Computed values

[rev-vdW-DF2 with HSE06 band edges] cubic BP, Mn_B defect, with the pure elements as reservoirs (remark: not checked against measurements): defect formation energy E^f for a mid-gap Fermi level = 2.67 eV, stable charge state q at midgap E_F = 0.00 e
[PW6B95-D3(BJ)//ωB97X-D3(BJ)] gas-phase protolysis MoCp2Cl2 + HI → MoCpCl2I + CpH (remark: the same calculation in ωB97M-V missed its lab check on transition metals' reaction enthalpies): Δ_rH(298 K) = 43.0 kJ/mol